{"compound": "K2Sc2Bi2S", "space_group": "I4/mmm", "method": "r2SCAN+rVV10", "energy of formation [eV per atom]": -1.15}
{"compound": "ZrPtZn2", "space_group": "Cmcm", "method": "r²SCAN", "energy of formation [eV per atom]": -0.64}
{"compound": "YbFeON", "space_group": "Pca2_1", "method": "r²SCAN", "energy of formation [eV per atom]": -1.58}
{"compound": "RbNaFe2I8", "space_group": "P-3", "method": "r2SCAN+U+rVV10", "energy of formation [eV per atom]": -0.70}
{"compound": "Ti6FeRh", "space_group": "I4/mmm", "method": "r²SCAN", "energy of formation [eV per atom]": -0.24}
{"compound": "Ti3Ta4Nb4", "space_group": "C2/m", "method": "r²SCAN", "energy of formation [eV per atom]": 0.03}
{"compound": "Ti2TaPt3", "space_group": "Imma", "method": "r²SCAN", "energy of formation [eV per atom]": -0.88}
{"compound": "K3NpO4(OH)2·2H2O", "space_group": "P21/c", "method": "r²SCAN", "energy of formation [eV per atom]": -1.77}
{"compound": "MgNiB4", "space_group": "Pbam", "method": "r²SCAN", "energy of formation [eV per atom]": -0.18}
{"compound": "Y2RhSn", "space_group": "P21/m", "method": "r²SCAN", "energy of formation [eV per atom]": -0.86}
{"compound": "ScMnSi2", "space_group": "Pbam", "method": "r²SCAN", "energy of formation [eV per atom]": -0.59}
{"compound": "Ba2ScAlO5", "space_group": "Cm", "method": "r²SCAN", "energy of formation [eV per atom]": -3.28}
{"compound": "SrCa2Te3", "space_group": "Immm", "method": "r2SCAN+rVV10", "energy of formation [eV per atom]": -1.95}
{"compound": "La3Ir7Ga2", "space_group": "R-3m", "method": "r²SCAN", "energy of formation [eV per atom]": -0.77}
{"compound": "ordered Ba0.8Ca0.2TiO3", "space_group": "P4/mmm", "method": "r²SCAN", "energy of formation [eV per atom]": -3.39}
{"compound": "Sc7C5", "space_group": "C2/m", "method": "r²SCAN", "energy of formation [eV per atom]": -0.55}
{"compound": "SrIrPtAl5", "space_group": "Imm2", "method": "r²SCAN", "energy of formation [eV per atom]": -0.81}
{"compound": "CsCu2SbCl6", "space_group": "R-3", "method": "r2SCAN+rVV10", "energy of formation [eV per atom]": -1.10}
{"compound": "Na3CeSc2S6", "space_group": "C2/m", "method": "r²SCAN", "energy of formation [eV per atom]": -2.02}
{"compound": "Li4NiSi2O7", "space_group": "P1", "method": "r2SCAN+U", "energy of formation [eV per atom]": -2.54}
{"compound": "Tl2PdI2Br4", "space_group": "C2/m", "method": "r2SCAN+rVV10", "energy of formation [eV per atom]": -0.58}
{"compound": "SrCu2Sb2O4Se2", "space_group": "I4/mmm", "method": "r2SCAN+rVV10", "energy of formation [eV per atom]": -1.29}
{"compound": "BaSr3Ag", "space_group": "Cm", "method": "r²SCAN", "energy of formation [eV per atom]": -0.12}
{"compound": "Sc2TaPt9", "space_group": "P4/mmm", "method": "r²SCAN", "energy of formation [eV per atom]": -1.02}
{"compound": "SrThF6", "space_group": "Fm-3m", "method": "r²SCAN", "energy of formation [eV per atom]": -4.25}
{"compound": "Sc3CoGa", "space_group": "Fmmm", "method": "r²SCAN", "energy of formation [eV per atom]": -0.34}
{"compound": "TiTaAl6", "space_group": "P4/mmm", "method": "r²SCAN", "energy of formation [eV per atom]": -0.40}
{"compound": "La6Co2N", "space_group": "C2/m", "method": "r2SCAN+rVV10", "energy of formation [eV per atom]": -0.29}
{"compound": "Sr2RuN2", "space_group": "I4/mmm", "method": "r²SCAN", "energy of formation [eV per atom]": -0.61}
{"compound": "Ni3Pt7Cu2", "space_group": "Fmmm", "method": "r²SCAN", "energy of formation [eV per atom]": -0.12}
{"compound": "TaAsO4", "space_group": "Pnna", "method": "r²SCAN", "energy of formation [eV per atom]": -2.28}
{"compound": "NaLi5Cl6", "space_group": "C2/m", "method": "r²SCAN", "energy of formation [eV per atom]": -2.06}